Computed values

Ga atom occupying an Ru site in amorphous Ru70Ta30, mean over sites by DFT (r2SCAN) (remark: this method missed its lab check; a learned potential made the glass; sites were chosen for an easy hop of the host's atom) -> activation energy of the vacancy hop relative to Ru's own (barrier difference less binding) -0.51 eV